First-principles data

Task: estimate the SevenNet-0 (machine-learned potential) result for Fe9Co2Pd in P4/mmm.
Answer: C44 69.87 GPa, Poisson's ratio (Voigt–Reuss–Hill average) 0.431, vL (polycrystal) 5.858 km/s, transverse acoustic velocity vT in polycrystalline form 2.033 km/s and θD from elastic constants 300.0 K